Ti2ON2 (space group P1, no. 1) by r²SCAN => calculated band gap 1.30 eV
Sr2Ag2Ge (space group C2/m, no. 12) by r²SCAN => calculated band gap 0.00 eV
ScAl2F9 (space group P-3m1, no. 164) by HSE => calculated band gap 9.32 eV
Zr4N3 (space group C2/m) by r²SCAN => calculated band gap 0.00 eV
CaAgCrCl6 (space group P-31c) by HSE => calculated band gap 3.25 eV
Cu2FeGaO4 (space group P-3m1) by HSE => calculated band gap 1.79 eV [experimental value: CuGa0.5Fe0.5O2 (alloy, delafossite, R-3m): optical gap 3.4 eV (film, direct)]
FeRuSi2 (space group Pmma, no. 51) by HSE => calculated band gap 0.00 eV
KNaPuBr6 (space group P-31c) by r²SCAN+U => calculated band gap 1.29 eV
Y6AgTe5 (space group C2/m, no. 12) by r²SCAN+rVV10 => calculated band gap 0.00 eV
Mn2InO4 (space group I41/amd, no. 141) by HSE => calculated band gap 0.00 eV
copper (space group Im-3m, no. 229) by r²SCAN => calculated band gap 0.00 eV [experimental value: Cu (Fm-3m): band gap 0 eV (a metal, no gap)]
HfP2O7 (space group P-1) by r²SCAN => calculated band gap 6.06 eV
K2AgAs (space group Cmcm, no. 63) by HSE => calculated band gap 1.82 eV
YSc2AlS6 (space group R3) by HSE => calculated band gap 2.75 eV
dolomite-type barium titanium borate (space group R-3, no. 148) by r²SCAN => calculated band gap 2.91 eV
CaMgGe (space group P-62m, no. 189) by HSE => calculated band gap 0.26 eV